Simulation summary

Crystal; System; Method; Remark; E_max(proposed path) − E(gas-phase reactant) [eV]
ZnBr2(a) → ZnBr(a) + Br(a) on the Mo(110) facet; -; optB88-vdW//rev-vdW-DF2; "the same calculation in rev-vdW-DF2 missed its lab check; no saddle, as the path falls straight to the products; a reactant or product has no intact minimum"; -2.76
O2* → 2 O* step over Ru(0001) with ethylcyclopentadienyl (EtCp) preadsorbed at 1.9 ligands/nm²; in-plane cell area 1.59 nm²; optB88-vdW//rev-vdW-DF2; "the same calculation in rev-vdW-DF2 missed its lab check on clean surfaces' barriers; any barrier to entering the layer is left out; no saddle, as the path falls straight to the products; the top lies below the separated reactants or products"; -2.65